DFT results

[r2SCAN meta-GGA] cubic CoAuAl intermetallic [No. 216] (remark: not the ground state): magnetic moment per atom = 0.6 μ_B/atom
[AM05] orthorhombic La3FeAl2O9 (lanthanum iron aluminum oxide) [No. 65]: magnetic moment per atom = 0.3 μ_B/atom
[vdW-DF-cx] cubic CrCo2Sn intermetallic [No. 225], in the unit cell of CrRh2Sn: magnetic moment per atom = 1.0 μ_B/atom
[HSE06 hybrid DFT] tetragonal Zn2GeVAs4 [No. 121] (remark: not the ground state): magnetic moment per atom = 0.1 μ_B/atom
[HSE06 hybrid DFT] tetragonal MnCu14Al intermetallic [No. 123]: magnetic moment per atom = 0.3 μ_B/atom
[r2SCAN meta-GGA] orthorhombic Cr3Fe5 intermetallic [No. 65], under biaxial strain of +2% in the (001) plane, other dimensions fixed (remark: doubtful): magnetic moment per atom = 0.3 μ_B/atom
[vdW-DF-cx] monoclinic TiVPtS6 (titanium vanadium platinum sulfide) [No. 8]: magnetic moment per atom = 0.1 μ_B/atom
[r2SCAN meta-GGA] Y2TiFe3Ge4 [C222], on the lattice of Y2MnFe3Ge4: magnetic moment per atom = 0.6 μ_B/atom
[HSE06 hybrid DFT] orthorhombic IrCo3 intermetallic [No. 44], under biaxial strain of +1.6% in the (001) plane: magnetic moment per atom = 1.7 μ_B/atom
[HSE06 hybrid DFT] monoclinic Y4FeRuCo2 intermetallic [No. 6], under biaxial strain of +1.5% in the (010) plane, other dimensions fixed (remark: doubtful: the cell isn't fully relaxed): magnetic moment per atom = 0.6 μ_B/atom
[r2SCAN meta-GGA] rhombohedral KGdO2 (potassium gadolinium oxide) [No. 166]: magnetic moment per atom = 1.8 μ_B/atom
[mBEEF] cubic SmIr3B (samarium iridium boride) [No. 221]: magnetic moment per atom = 1.1 μ_B/atom